Simulation summary

When body-centered cubic Li (b.c.c. input cell) is calculated with DFT (PBEsol), the lattice parameter a is 3.426 Å, the density ρ is 0.573 g/cm3, the mean distance to the closest neighbouring atom is 2.967 Å and the shortest Li–X distance (X any atom) is 2.967 Å. In the lab, it shows a = 3.49 Å (bcc) and a density of 0.53 g/cm³.